| Formula | Symmetry | Case | Theory | Remark | Magnetic moment per atom [μB/atom] |
|---|---|---|---|---|---|
| rhombohedral NiPtO3(11-20) surface | No. 148 | film thickness 5.1 Å | r2SCAN | not the ground state | 0.51 |